Simulation summary

[DFT-r2SCAN] Ta substituted at the Ir position in non-crystalline Ir45Ta55, site-averaged (remark: this method missed its lab check; a learned potential made the glass; some hops end in hardly any well; only 1 site gave a value; sites were chosen for an easy hop of the host's atom): difference in vacancy-mediated diffusion activation energy from Ir self-diffusion, taken as barrier difference less vacancy binding energy = -0.42 eV